DFT results

When NbW3Mo2 (Imma) is calculated with r2SCAN, the volume-normalised absorption cross-section of a small spherical particle in water over 400–700 nm is 10 μm²/μm³ and the volume-normalised absorption cross-section of a small spherical particle in water over 700–1350 nm is 4.2 μm²/μm³.
We ran r2SCAN on Y3Ga4Si2 (C2/m, no. 12) and found that its volume-normalised absorption cross-section of a small spherical particle in water over 400–700 nm is 14 μm²/μm³ and its volume-normalised absorption cross-section of a small spherical particle in water over 700–1350 nm is 3.7 μm²/μm³.
When Zn4Ga5Al2 (C2/m) is calculated with r2SCAN, the volume-normalised absorption cross-section of a small spherical particle in water over 400–700 nm is 4.4 μm²/μm³ and the volume-normalised absorption cross-section of a small spherical particle in water over 700–1350 nm is 1.5 μm²/μm³.
When Ni7AlP2 (I4/mmm, no. 139) is calculated with r2SCAN, the volume-normalised absorption cross-section of a small spherical particle in water over 400–700 nm is 20 μm²/μm³ and the volume-normalised absorption cross-section of a small spherical particle in water over 700–1350 nm is 4.1 μm²/μm³.
When Ba2IrPtSn4 (Amm2, no. 38) is calculated with r2SCAN, the volume-normalised absorption cross-section of a small spherical particle in water over 400–700 nm is 17 μm²/μm³ and the volume-normalised absorption cross-section of a small spherical particle in water over 700–1350 nm is 9.6 μm²/μm³.
We ran r²SCAN+rVV10 on BaScSb (P4/nmm, no. 129) and found that its volume-normalised absorption cross-section of a small spherical particle in water over 400–700 nm is 10 μm²/μm³ and its volume-normalised absorption cross-section of a small spherical particle in water over 700–1350 nm is 9.3 μm²/μm³.
When CaRhZnSi2 (I-4m2, no. 119) is calculated with r2SCAN, the volume-normalised absorption cross-section of a small spherical particle in water over 400–700 nm is 21 μm²/μm³ and the volume-normalised absorption cross-section of a small spherical particle in water over 700–1350 nm is 7.3 μm²/μm³.
We ran r2SCAN on CaMgZn (P4/nmm, no. 129) and found that its volume-normalised absorption cross-section of a small spherical particle in water over 400–700 nm is 30 μm²/μm³ and its volume-normalised absorption cross-section of a small spherical particle in water over 700–1350 nm is 3.5 μm²/μm³.
When Nb14MoIn (P4/mmm, no. 123) is calculated with r2SCAN, the volume-normalised absorption cross-section of a small spherical particle in water over 400–700 nm is 13 μm²/μm³ and the volume-normalised absorption cross-section of a small spherical particle in water over 700–1350 nm is 3.2 μm²/μm³.
We ran r2SCAN on Mg4InSn (P4/mmm, no. 123) and found that its volume-normalised absorption cross-section of a small spherical particle in water over 400–700 nm is 5.8 μm²/μm³ and its volume-normalised absorption cross-section of a small spherical particle in water over 700–1350 nm is 9.4 μm²/μm³.
We ran r2SCAN on Mg3Pd5 (Cmmm, no. 65) and found that its volume-normalised absorption cross-section of a small spherical particle in water over 400–700 nm is 20 μm²/μm³ and its volume-normalised absorption cross-section of a small spherical particle in water over 700–1350 nm is 5.7 μm²/μm³.
When Ag3Zn7Al2 (P2/m, no. 10) is calculated with r2SCAN, the volume-normalised absorption cross-section of a small spherical particle in water over 400–700 nm is 7.5 μm²/μm³ and the volume-normalised absorption cross-section of a small spherical particle in water over 700–1350 nm is 2.1 μm²/μm³.
We ran r2SCAN on Pd12Sn3Bi (P4/mmm) and found that its volume-normalised absorption cross-section of a small spherical particle in water over 400–700 nm is 13 μm²/μm³ and its volume-normalised absorption cross-section of a small spherical particle in water over 700–1350 nm is 2.6 μm²/μm³.
When CuGa4 (Cmmm) is calculated with r2SCAN, the volume-normalised absorption cross-section of a small spherical particle in water over 400–700 nm is 6.6 μm²/μm³ and the volume-normalised absorption cross-section of a small spherical particle in water over 700–1350 nm is 2.3 μm²/μm³.
When Cu5Zn (C2/m) is calculated with r2SCAN, the volume-normalised absorption cross-section of a small spherical particle in water over 400–700 nm is 29 μm²/μm³ and the volume-normalised absorption cross-section of a small spherical particle in water over 700–1350 nm is 0.70 μm²/μm³.
We ran r2SCAN on La2Pt4In5 (Fmmm, no. 69) and found that its volume-normalised absorption cross-section of a small spherical particle in water over 400–700 nm is 18 μm²/μm³ and its volume-normalised absorption cross-section of a small spherical particle in water over 700–1350 nm is 6.6 μm²/μm³.
When NdIr4B4 (P42/n, no. 86) is calculated with r2SCAN, the volume-normalised absorption cross-section of a small spherical particle in water over 400–700 nm is 12 μm²/μm³ and the volume-normalised absorption cross-section of a small spherical particle in water over 700–1350 nm is 4.8 μm²/μm³.
We ran r2SCAN on ScAg2Zn10 (Fmmm) and found that its volume-normalised absorption cross-section of a small spherical particle in water over 400–700 nm is 12 μm²/μm³ and its volume-normalised absorption cross-section of a small spherical particle in water over 700–1350 nm is 3.7 μm²/μm³.
When Y8Ge3PTe4 (R-3m, no. 166) is calculated with r²SCAN+rVV10, the volume-normalised absorption cross-section of a small spherical particle in water over 400–700 nm is 13 μm²/μm³ and the volume-normalised absorption cross-section of a small spherical particle in water over 700–1350 nm is 4.3 μm²/μm³.
We ran r2SCAN on MgAg5Zn6 (Immm) and found that its volume-normalised absorption cross-section of a small spherical particle in water over 400–700 nm is 13 μm²/μm³ and its volume-normalised absorption cross-section of a small spherical particle in water over 700–1350 nm is 2.7 μm²/μm³.
When Ca2Mg3Al (R-3m, no. 166) is calculated with r2SCAN, the volume-normalised absorption cross-section of a small spherical particle in water over 400–700 nm is 27 μm²/μm³ and the volume-normalised absorption cross-section of a small spherical particle in water over 700–1350 nm is 3.5 μm²/μm³.
We ran r2SCAN on Ca2ScPt4Si3 (P-4m2) and found that its volume-normalised absorption cross-section of a small spherical particle in water over 400–700 nm is 21 μm²/μm³ and its volume-normalised absorption cross-section of a small spherical particle in water over 700–1350 nm is 8.1 μm²/μm³.
We ran r2SCAN on SrRhAgP (P4/nmm, no. 129) and found that its volume-normalised absorption cross-section of a small spherical particle in water over 400–700 nm is 28 μm²/μm³ and its volume-normalised absorption cross-section of a small spherical particle in water over 700–1350 nm is 7.2 μm²/μm³.
When La2YInN (P4/mmm, no. 123) is calculated with r²SCAN+rVV10, the volume-normalised absorption cross-section of a small spherical particle in water over 400–700 nm is 20 μm²/μm³ and the volume-normalised absorption cross-section of a small spherical particle in water over 700–1350 nm is 4.1 μm²/μm³.